DFT results

crystal & space group & case & functional & result \\
\hline
rhombohedral Ga1 In1 O3 (0001) & R-3, rhombohedral & 14.3 Å thick layer & PBE+D3(BJ) & ionization energy 6.19 eV \\
H1 Si3 & - & freestanding sheet, bromine replacing the outermost hydrogen & hybrid DFT (HSE06) & electron affinity 4.22 eV \\
Nb3N5 & Cmcm & - & DFT (r2SCAN) & calculated band gap 1.07 eV \\
monoclinic Ag4 C1 Ge1 S6 (010) & Cm, monoclinic & 11.8 Å thick layer & DFT (r2SCAN) & electron affinity 4.78 eV \\